Calculated properties

When GaAlP2 (P3m1) is calculated with DFT-PBE (remark: doubtful), the electron effective mass is 0.15 electron masses.
We ran DFT (LDA) on KBaZrNbO₆ (F4̄3m) (biaxially strained by +1.6% in the (001) plane, cell otherwise fixed) (remark: doubtful: the result may have an error that comes from the set-up or the analysis) and found that its electron effective mass is 0.47 electron masses.